DFT results

GaN(10-10) with each topmost Ga capped by one NH2 and each topmost N by one H, etch step *Ga + *NH2 + HF(g) + NH3(g) → *Ga-F + NH3(g) + NH3(g) (HF turning NH2 into NH3, with NH3 as the proton's relay), 0.99 nm² cell
functional: r2SCAN+rVV10
Ga–F distance of the newly created bond at the product geometry: 1.82 Å